Crystal	Symmetry	Case	Theory	Remark	Result
NiAg2Cu4	Cm	-	r²SCAN	-	lattice constant a 8.420 Å; lattice constant b 3.664 Å; lattice constant c 5.940 Å; density 9.680 g/cm³; mean distance to the nearest neighbour 2.583 Å; β of the conventional cell 98.33 °
Ti₂Zr₃Hf₃N₈	Cm	neutral point defect Va_N (next to 2 Hf, 2 Ti and 2 Zr), 48-site supercell, all Δμ = 0 relative to the elemental phases	HSE06	doubtful: it includes the strain energy of another functional's geometry	defect formation energy 3.15 eV
Fe₂GdB₂	I4/mmm	(101) face, 10.0 Å slab	rev-vdW-DF2+U+SOC	-	density of states within about 0.2 eV of the Fermi level 0.818 states/eV per atom; largest spin moment on one atom 6.884 μB; largest orbital moment on one atom, in size 0.034 μB
Ga₂CaAs₂O₇	R32	-	r²SCAN	-	energy of formation -1.99 eV/atom
InSrBa₂O	P4/mmm	neutral point defect Va_Ba, 40-atom supercell	PBEsol	-	density of states within about 0.4 eV of the Fermi level 0.674 states/eV per atom
V₂NiS₄	C2/m	(010) face, 6.3 Å slab	LDA	doubtful: it includes the strain energy of another functional's geometry	surface energy 0.98 J/m2
Ca3Pt2In3	P-62m	(10-10) surface, 19.1 Å film	PBEsol	-	surface energy 0.98 J/m2
tetragonal Fe2B	I4/mcm	Sb substituting for Fe, 1 in 16	r²SCAN	-	density of states within about 0.4 eV of the Fermi level 0.502 states/eV per atom; spin polarisation near the Fermi level -42.35 %; net spin moment of the cell 33.03 μB; largest spin moment on one atom 2.577 μB